r2SCAN+U run on Co2Fe3O24P6Sb in P1 finished: mean Bader basin volume (Co) = 10.9 Å³, mean Bader basin volume (Fe) = 7.4 Å³, mean Bader basin volume (Sb) = 8.7 Å³, mean Bader basin volume (P) = 2.8 Å³, mean Bader basin volume (O) = 15.2 Å³
DFT (r2SCAN) run on Ni9Pt2Sb in P4/mmm finished: mean Bader basin volume (Ni) = 10.6 Å³, mean Bader basin volume (Pt) = 16.8 Å³, mean Bader basin volume (Sb) = 16.1 Å³
r2SCAN+U run on CaFe2O4 (calcium ferrite) in Fd-3m finished: mean Bader basin volume (Ca) = 13.0 Å³, mean Bader basin volume (Fe) = 8.0 Å³, mean Bader basin volume (O) = 14.1 Å³
r2SCAN+U run on CaLa2Mn3O9 in P-3c1 finished: mean Bader basin volume (Ca) = 11.9 Å³, mean Bader basin volume (La) = 17.1 Å³, mean Bader basin volume (Mn) = 7.0 Å³, mean Bader basin volume (O) = 11.7 Å³
DFT (r2SCAN) run on Au6SnZn12 in R-3m finished: mean Bader basin volume (Au) = 22.2 Å³, mean Bader basin volume (Zn) = 14.0 Å³, mean Bader basin volume (Sn) = 27.9 Å³
r2SCAN+rVV10 run on PdC10N2H10Cl2 in P-1 finished: mean Bader basin volume (N) = 12.0 Å³, mean Bader basin volume (H) = 6.0 Å³, mean Bader basin volume (Pd) = 18.1 Å³, mean Bader basin volume (C) = 10.5 Å³, mean Bader basin volume (Cl) = 31.7 Å³
r2SCAN+rVV10 run on Cl6GeZr in C2/m finished: mean Bader basin volume (Zr) = 11.8 Å³, mean Bader basin volume (Ge) = 15.9 Å³, mean Bader basin volume (Cl) = 30.1 Å³
r2SCAN+rVV10 run on AsBa6Br3Sb2 in C2/m finished: mean Bader basin volume (Ba) = 31.0 Å³, mean Bader basin volume (Sb) = 58.0 Å³, mean Bader basin volume (As) = 48.5 Å³, mean Bader basin volume (Br) = 45.0 Å³
r2SCAN+rVV10 run on C8H10F3N3O3 in P-1 finished: mean Bader basin volume (C) = 7.1 Å³, mean Bader basin volume (H) = 5.3 Å³, mean Bader basin volume (O) = 15.9 Å³, mean Bader basin volume (N) = 15.0 Å³, mean Bader basin volume (F) = 15.7 Å³
r2SCAN+U run on Ba2FeO6W in Immm finished: mean Bader basin volume (Ba) = 21.3 Å³, mean Bader basin volume (Fe) = 9.3 Å³, mean Bader basin volume (W) = 8.4 Å³, mean Bader basin volume (O) = 12.6 Å³
DFT (r2SCAN) run on AuPd2 in I4/mmm finished: mean Bader basin volume (Pd) = 15.1 Å³, mean Bader basin volume (Au) = 17.0 Å³
r2SCAN+rVV10 run on AgRb3Se2 in R-3c finished: mean Bader basin volume (Rb) = 31.7 Å³, mean Bader basin volume (Ag) = 34.9 Å³, mean Bader basin volume (Se) = 47.5 Å³
DFT (r2SCAN) run on Co4RhAl5 in P4/mmm finished: mean Bader basin volume (Co) = 17.9 Å³, mean Bader basin volume (Rh) = 20.9 Å³, mean Bader basin volume (Al) = 5.0 Å³
DFT (r2SCAN) run on BiF6Sc in R-3 finished: mean Bader basin volume (Bi) = 17.9 Å³, mean Bader basin volume (Sc) = 8.2 Å³, mean Bader basin volume (F) = 17.6 Å³
DFT (r2SCAN) run on CaGaSc in P4/nmm finished: mean Bader basin volume (Ca) = 17.6 Å³, mean Bader basin volume (Sc) = 14.0 Å³, mean Bader basin volume (Ga) = 47.3 Å³
r2SCAN+rVV10 run on C7H8KNO3 in P2_1/c finished: mean Bader basin volume (K) = 19.0 Å³, mean Bader basin volume (C) = 10.0 Å³, mean Bader basin volume (O) = 17.1 Å³, mean Bader basin volume (N) = 15.7 Å³, mean Bader basin volume (H) = 4.7 Å³